Simulation summary

crystal	symmetry	case	functional	theoretical min. direct gap [eV]
RuSeTe	P21/c	(100) surface, 12.3 Å film	MGGAC	1.099